Computed values

With DFT (PBEsol), we obtain for PtTi4Al5 [P4/m, No. 83] (-1.2% uniaxial strain parallel to [001]) a V/N of 15.5 Å^3/atom.
Calculations on C2P2O6S2 [C2/c, No. 15] (pressure: 6 GPa) with rVV10 yield a V/N of 12.7 Å^3/atom.
With PET-OMat-S (machine-learned potential), we obtain for Sc6AlN7 [I4/mmm, No. 139] (pressure: 1.5 GPa) a V/N of 11.1 Å^3/atom.
Calculations on HfTiRh6 [P4/mmm] (+1.2% biaxial strain in the (001) plane) with DFT (PBEsol) yield a V/N of 14.4 Å^3/atom.